Calculated properties

[transition-state theory on optB88-vdW//r2SCAN+rVV10 (no better than guessing on published processes)] uncovered W(110) compared with OH/NH-terminated β-Si3N4(0001) (6.0 and 6.0 per nm² respectively), initial uptake of tetrakis(dimethylamido)hafnium after the inhibitor 3-hexyne (100 Pa; a full layer wherever it stays), precursor partial pressure 10 Pa (remark: r2SCAN+rVV10 missed its lab check on sticking probabilities; first steps on ideal surfaces, not a film's selectivity; the slab has a lower form; this approach missed its lab check on selectivity; uptake on W(110) is rough): orders of magnitude in uptake-rate ratio, W(110) over hydroxylated Si3N4, at 150 °C = -20.1, orders of magnitude in uptake-rate ratio, W(110) over hydroxylated Si3N4, at 250 °C = -18.3, orders of magnitude in uptake-rate ratio, W(110) over hydroxylated Si3N4, at 350 °C = -17.1